* TaSiC$_2$ (P3m1, No. 156): PET-OMat-S (machine-learned potential) E$_f$ 0.02 eV/atom
* InSc$_3$YN$_5$ (Imm2, No. 44): DFT-PBE E$_f$ -1.45 eV/atom
* Ge$_2$SbBiO$_5$ (P3m1, No. 156): rev-vdW-DF2 E$_f$ -0.98 eV/atom
* AlB2-type yttrium diboride (P6/mmm, No. 191): DFT (LDA) E$_f$ -0.64 eV/atom
* Ti$_3$TaSi$_2$Ge$_2$ (Pmmm, No. 47): DFT-PBE E$_f$ -0.39 eV/atom
* RuTiPb$_2$O$_6$ (P4/mmm, No. 123): DFT-PBEsol (remark: doubtful: it includes the strain energy of another functional's geometry) E$_f$ -1.72 eV/atom
* Al$_3$PAs$_2$ (Imm2, No. 44): DFT-PBE E$_f$ -0.53 eV/atom
* HfWS$_4$ (Cmmm, No. 65): DFT-PBEsol E$_f$ -0.88 eV/atom
* SnMg$_4$SiO$_8$ (P3m1, No. 156): revPBE E$_f$ -2.35 eV/atom
* TaHfSi$_4$ (F222, No. 22): SCAN (remark: doubtful: it includes the strain energy of another functional's geometry) E$_f$ -0.43 eV/atom
* Cu$_2$RbKO$_3$ (R$\bar{3}$m, No. 166): MACE-MPA-0 (machine-learned potential) E$_f$ -0.90 eV/atom
* Sn$_3$RbCs$_2$I$_9$ (P$\bar{3}$m1, No. 164): DFT-PBE E$_f$ -1.06 eV/atom
* Ge$_4$S$_2$SeTe (I$\bar{4}$m2, No. 119): DFT (LDA) E$_f$ -0.18 eV/atom
* V$_3$Ca$_2$NaO$_{10}$ (P4/mmm, No. 123): DFT-PBE E$_f$ -2.47 eV/atom
* Ni$_2$Cs$_2$Ge$_2$O$_7$ (P$\bar{3}$1m, No. 162): PBE+U E$_f$ -1.68 eV/atom
* SnZn4SeTe4 (R3m): DFT (LDA) E$_f$ -0.21 eV/atom
* rhombohedral ZnGeS2 (R-3m, No. 166): PET-MAD-S 1.6 (machine-learned potential) E$_f$ -0.44 eV/atom
* AgCuSnBi (P3m1): PET-OMat-S (machine-learned potential) E$_f$ 0.06 eV/atom
* Bi$_2$Co$_2$TiZr (P$\bar{4}$m2, No. 115): r2SCAN+rVV10 E$_f$ -0.36 eV/atom
* Pb$_3$SrBa$_2$O$_9$ (Cmmm, No. 65): MACE-MPA-0 (machine-learned potential) E$_f$ -1.81 eV/atom
* BC$_2$P (Pmm2, No. 25): revPBE E$_f$ 0.19 eV/atom
* Cs2LuAgI6 (Fm-3m): PET-OMAD-S+D3(BJ) (machine-learned potential) E$_f$ -1.43 eV/atom
* Al$_2$TiLaO$_6$ (R32, No. 155): DFT-PBE E$_f$ -2.94 eV/atom
* NbSeTe (P-6m2), P-6m2 order with 35% unlike pairs: PET-OMAD-S (machine-learned potential) (remark: doubtful: it includes the strain energy of another functional's geometry) E$_f$ -0.66 eV/atom